Simulation summary

* In3AsSb2 (P3m1), Mg substituting for In (next to 1 As and 3 Sb), 1 in 12: SCAN (remark: doubtful: it includes the strain energy of another functional's geometry) energy of substitution 0.03 eV